First-principles data

compound  symmetry  system  theory  remark  result
Ag2HgSnTe3S  Cm  (11-1) surface, ending in Te over Sn, from the bulk band edges  hybrid DFT (HSE06)  -  EA 4.85 eV
orthorhombic MnPd7(041) surface  Cmmm  MnPd7 termination above MnPd7  DFT (r2SCAN)  -  surface energy 1.52 J/m2
beta-SbO2  C2/c  N on O's site, site 8f at 0.09 0.09 0.97  r2SCAN with HSE06 band edges  -  luminescence band width at room temperature for capture of an electron by the defect with charge 0 0.54 eV
orthorhombic Bi2Se2S  Pnma  lead-on-bismuth substitution (PbBi), Wyckoff position 4c at (0.01, 0.25, 0.17)  DD-RSH-CAM  -  (+/−) thermodynamic transition level above the valence band edge 0.42 eV; (+/−) thermodynamic transition level below the conduction band edge 1.05 eV
monoclinic La2Ni2Zn3Al(010) surface  Cm  La2Ni2Zn3Al termination above La2Ni2Zn3Al  DFT (r2SCAN)  -  electron work function 3.54 eV
4H-SiC  P6_3mc  vacancy-vacancy pair (VSi–VSi)  hybrid DFT (HSE06)  v_Si–v_Si(-2) can rearrange into a lower defect; another spin is within 0.1 eV  magnetic moment (q = -2) 6 μ_B
monoclinic Sr3ZnCoO6(001) surface  C2/c  Sr termination above O, from the bulk band edges  r2SCAN+U  -  EA 2.54 eV
cubic Y2O3  Ia-3  N on O's site next to a vacancy of O  hybrid DFT (HSE06)  shallow levels aren't counted  minimum stable charge -2 e